## Cu2ZnSiTe4 (No. 25), temperature: 600
a constant relaxation time in r²SCAN with spin-orbit coupling results
intrinsic (undoped) thermoelectric power at 600 K: -26 μV K⁻¹